Computed values

compound	symmetry	case	theory	remark	theoretical band gap [eV]	measured
Ca<sub>3</sub>MgZn<sub>3</sub>	Imm2	-	DFT-HSE06	-	0.00	-
α-O	C2/m	started as C2/c	DD-r2SCANH	-	10.66	-
InLaPd<sub>2</sub>	R-3m	-	DFT-HSE06	-	0.00	-
TeBr	P-1	-	GW (G₀W₀@PBE)	-	1.47	-
Y2Au6Al	C2/m	-	DFT (LDA)	-	0.00	-
RuPdNi<sub>2</sub>B<sub>2</sub>	Fmm2	(010) in-plane biaxial strain of -0.8%	OFR2	-	0.00	-
ScFeC<sub>2</sub>	Amm2	+1.6% biaxial strain parallel to (001), zero out-of-plane strain	HISS	-	0.00	-
Bi8SeS5	C2/m	-	rev-vdW-DF2	-	0.00	-
Co<sub>2</sub>Pt<sub>2</sub>Ni<sub>3</sub>	C2/m	uniaxially strained by +2.4% along [010]	DFT-HSE06	doubtful: it relaxed to a cell whose proportions differ from the given one's by over 8%	0.00	-
C<sub>4</sub>H<sub>10</sub>N<sub>4</sub>O<sub>2</sub>	P-1	under 2 GPa	HSE06+D3	doubtful: the cell may not be fully relaxed	6.30	-
LaAlF<sub>6</sub>	Fm-3m	uniaxially strained by -1% along [110]	DD-RSH-CAM	-	14.08	-
hexagonal close-packed Ar	-	-	RS-DDH	-	14.07	Ar (fcc, Fm-3m): band gap = 14.2 eV